First-principles data

| compound | symmetry | system | functional | cell volume per atom [Å³/atom] |
|---|---|---|---|---|
| TlBiHg4S4 | F-43m | - | r2SCAN+rVV10 | 37.8 |
| La2CuScS5 | Cmc2_1 | without spin polarization | r2SCAN+rVV10 | 20.9 |
| LaSnTaO6 | P21/c | - | r2SCAN+rVV10 | 13.2 |
| W2S5 | P1 | - | r2SCAN+rVV10 | 19.9 |